Calculated properties

a cubic Ga₈As₇N(331) slab in F4̄3m was studied in DFT (r2SCAN), where its γ_surf equals 0.78 J/m2.
Within hybrid DFT (HSE06), monoclinic CrNi₄MgO₇ in C2/m is found to have an average volume per atom of 9.5 Å^3/atom.
Within DFT (r2SCAN), tetragonal Sn₅Mn₈Ti₇ in I4/m is found to have an incompressibility of 96 GPa.
Within hybrid DFT (HSE06), orthorhombic Fe₂Zn₃SiS₈ in Aem2 is found to have a calculated E_g (direct) of 1.91 eV.
Within DFT (r2SCAN), trigonal WNF in P3 (spin polarization neglected) is found to have a mass density of 10.14 g/cm3, a cohesive energy of 5.94 eV atom⁻¹ and a density of states at the Fermi level of 0.051 per eV per atom.
cubic RuZrSe in F4̄3m was studied in DFT (r2SCAN), where its E_form equals -0.78 eV atom⁻¹.
Within r2SCAN+rVV10, tetragonal Nb₇MnS₄ in P4mm is found to have a mass density of 6.88 g/cm3, an energy above the convex hull of competing phases of 98 meV/atom, a cohesive energy of 5.99 eV atom⁻¹ and a density of states at the Fermi level of 0.58 per eV per atom.
Within DFT (r2SCAN), Ti2Sb in I4/mmm is found to have a mass density of 6.35 g/cm3, an energy above the convex hull of competing phases of -24 meV/atom, a cohesive energy of 4.52 eV atom⁻¹ and a density of states at the Fermi level of 0.74 per eV per atom.
Within DFT (r2SCAN), BiRuO4 in P21 is found to have a maximum local magnetic moment of 1.29 μB, a saturation magnetization of 0.00 T and an energy of the lowest non-ferromagnetic order relative to the ferromagnetic state of -149 meV per magnetic atom.
MgCr3Te6 in P-31m was studied in r2SCAN with spin-orbit coupling, self-consistent, where its self-consistent r2SCAN magnetocrystalline anisotropy constant K equals 2.68 MJ/m³ and its MCA energy per magnetic atom calculated self-consistently with r²SCAN equals 1.422 meV.
Within DFT (r2SCAN), tetragonal Tl₃Mn₄As₄ in I4/mmm is found to have a mass density of 7.30 g/cm3, an energy above the convex hull of competing phases of 32 meV/atom, a cohesive energy of 3.09 eV atom⁻¹ and a density of states at the Fermi level of 0.23 per eV per atom.
monoclinic V₂OCl₄ in P2 was studied in r2SCAN+U+rVV10, where its net magnetization equals 0.00 μB per atom.
Within r2SCAN+U, rhombohedral W₂Mn₂SrBa₇Li₂Te₂O₂₄ in R3m is found to have a mass density of 6.53 g/cm3 and an energy above the convex hull of competing phases of 44 meV/atom.
tetragonal iron vanadate in I4₁md was studied in r2SCAN+U, where its E_form equals -1.98 eV atom⁻¹. When FeVO4 (P-1) is measured, the formation enthalpy is -277.72 kcal/mol (298 K).
Within DFT (r2SCAN), monoclinic Mo₂ScN₃ in C2/c is found to have an average volume per atom of 10.4 Å^3/atom.
Within DFT (r2SCAN), a monoclinic AlBe₃Mn₁₂Nb₈(111̄) slab in P2/m is found to have a γ_surf of 2.43 J/m2.
monoclinic Ir₅Ta₃Sc₂ in P2₁/m was studied in DFT (r2SCAN), where its E_form equals -0.81 eV atom⁻¹.
rhombohedral MoNi₃O₆ in R3 was studied in r2SCAN+U, where its modulus of rigidity equals 73 GPa and its Young's modulus equals 191 GPa.
cubic V₂SiO₄ in Fd3̄m was studied in DFT (r2SCAN), where its average volume per atom equals 9.9 Å^3/atom.
Within DFT (r2SCAN), orthorhombic PtRh₅Co₄ in Amm2 is found to have a maximum local magnetic moment of 2.23 μB, a saturation magnetization of 1.17 T, a magnitude of the spin polarization at the Fermi level of 8 % and an energy of the lowest non-ferromagnetic order relative to the ferromagnetic state of 74 meV per magnetic atom.
Within DFT (r2SCAN), LuScFe8B2 in P6/mmm is found to have an average volume per atom of 12.6 Å^3/atom.
trigonal tin dioxide in P321 was studied in r2SCAN+rVV10, where its E_form equals -1.90 eV atom⁻¹. Experimentally, SnO2 (rutile, P42/mnm) has a formation enthalpy of -138.8 kcal/mol.
Within DFT (r2SCAN), cubic Ta₃La₂NaO₁₁ in Pn3̄ is found to have an average volume per atom of 13.1 Å^3/atom.
Within r2SCAN+rVV10, monoclinic CuSeS₃ in P2₁ is found to have a mass density of 3.75 g/cm3, an energy above the convex hull of competing phases of 28 meV/atom, a cohesive energy of 3.31 eV atom⁻¹ and a density of states at the Fermi level of 0.33 per eV per atom.
Within DFT-PBEsol, hexagonal Sn₂Cr₆YGe₄ in P6/mmm is found to have a modulus of rigidity of 103 GPa and a Young's modulus of 257 GPa.
orthorhombic ZrSc₂Y₂P₃ in Pnma was studied in r2SCAN+rVV10, where its mass density equals 4.66 g/cm3, its energy above the convex hull of competing phases equals 83 meV/atom, its cohesive energy equals 5.54 eV atom⁻¹ and its density of states at the Fermi level equals 0.66 per eV per atom.
Within DFT (r2SCAN), cubic RhFe₂Ta in F4̄3m is found to have a net magnetization of 1.39 μB per atom.
monoclinic Mn₃Li₈Si₄O₁₅ in Cm was studied in r2SCAN+U, where its modulus of rigidity equals 42 GPa and its Young's modulus equals 107 GPa.
Within r2SCAN+DMFT at 600 K with a fixed double counting, paramagnetic, Fe2CoBe7Al2 in R-3m (double counting: fixed, bands: r2scan, kelvin: 600) is found to have a band gap of the paramagnetic state from DMFT of 0.0 eV, a maximum single-axis long-lived local moment of the paramagnetic phase from DMFT of 0.68 μB and a max. local √⟨m_z²⟩ (DMFT) of 1.81 μB.
Within DFT (r2SCAN), rhombohedral Zr₃O₂ in R3̄m is found to have a net magnetization of 0.00 μB per atom.
B3 beryllium telluride was studied in hybrid DFT (HSE06), where its calculated electronic band gap equals 2.70 eV. As measured, it has a band gap of 2.8 eV (indirect).
Within r2SCAN+rVV10, orthorhombic trinickel diarsenide in Cmcm is found to have a mass density of 8.37 g/cm3, a cohesive energy of 4.46 eV atom⁻¹ and a density of states at the Fermi level of 0.493 per eV per atom. In experiments on Ni3As2 (tetragonal), the density is 7.86 g/cm³ (273 K).